Calculated properties

Si5C3Ge2 in I-4m2 (-1.6% biaxial strain in the (001) plane) was studied in r2SCAN-L, where its density of states within about 0.2 eV of the Fermi level equals 0.167 states/eV per atom and its mean in-plane stress, positive in tension equals -2.660 GPa.
Within DFT (LDA), NbVW2 in Fm-3m is found to have a density of states within about 0.2 eV of the Fermi level of 0.662 states/eV per atom, a mean Fermi velocity of 6.816 10⁵ m/s, a shear modulus (Hill average) of 84.71 GPa, a Young's modulus (Hill average) of 229.7 GPa, an elastic constant C11 of 422.9 GPa and an elastic constant C12 of 187.0 GPa.
AgNi₂VS₄ (silver nickel vanadium sulfide) in No. 111 (under uniaxial strain of +1.2% in the [110] direction) was studied in r2SCAN+rVV10, where its density of states within about 0.2 eV of the Fermi level equals 0.535 states/eV per atom, its spin polarisation near the Fermi level equals -96.09 %, its largest spin moment on one atom equals 0.738 μB, its energy relative to the unstrained cell equals 0.161 meV/atom and its uniaxial stress, positive in tension equals 0.252 GPa.
SnGe (tin germanide) in No. 164 was studied in hybrid DFT (HSE06), where its density of states within about 0.2 eV of the Fermi level equals 0.139 states/eV per atom.